DFT results

Crystal  Symmetry  System  Theory  Remark  Result
orthorhombic ordered SnS1.5Te0.5 (110) surface  Imm2, #44  16.3 Å film  DFT-PBEsol  -  electronic density of states near the Fermi level (within about 0.2 eV) 0.112 states/eV per atom
WC-type VN  -  -  DFT-PBEsol  doubtful  electronic density of states near the Fermi level (within about 0.2 eV) 0.158 states/eV per atom
TaSiC2  P63mc  (11-20) surface, 8.0 Å film  DFT-PBE  -  electronic density of states near the Fermi level (within about 0.2 eV) 0.317 states/eV per atom
orthorhombic NiGe  Pnma  (001) surface, 8.6 Å film  DFT-PBEsol  -  electronic density of states near the Fermi level (within about 0.2 eV) 0.493 states/eV per atom
IrCoGeSi  -  (100) thin film, about 14 Å thick (on the ordered crystal's own axes), with Ta for the outermost Ge  DFT-r2SCAN  -  electronic density of states near the Fermi level (within about 0.2 eV) 0.426 states/eV per atom
Fe2PtPd  Pmmm  (110) surface, 4.3 Å film  DFT-PBE  -  electronic density of states near the Fermi level (within about 0.2 eV) 0.915 states/eV per atom; highest spin magnetic moment among all atomic sites 3.002 μ_B
hcp Cu  P63/mmc  (0001) surface, 16.5 Å film  DFT (LDA)  -  electronic density of states near the Fermi level (within about 0.2 eV) 0.301 states/eV per atom
L10 NiCu (110) surface  -  5.2 Å film  DFT-PBE  -  electronic density of states near the Fermi level (within about 0.2 eV) 1.693 states/eV per atom
orthorhombic Ru2Si (001) surface  Pnma, #62  7.4 Å film  DFT-PBEsol  -  electronic density of states near the Fermi level (within about 0.2 eV) 0.963 states/eV per atom
rhombohedral PtAgCu3 (11-20) surface  R3m, #160  4.1 Å film  DFT-r2SCAN  -  electronic density of states near the Fermi level (within about 0.2 eV) 0.612 states/eV per atom
tetragonal NdAu2Si2 (100) surface  I4/mmm, #139  4.3 Å film  DFT-r2SCAN  not the ground state  electronic density of states near the Fermi level (within about 0.2 eV) 0.797 states/eV per atom; electron spin polarization in an energy window around E_F 53.94 %; highest spin magnetic moment among all atomic sites 3.016 μ_B
tetragonal SnSb (100) surface  P4/mmm, #123  9.3 Å film  PW91  doubtful  electronic density of states near the Fermi level (within about 0.2 eV) 0.453 states/eV per atom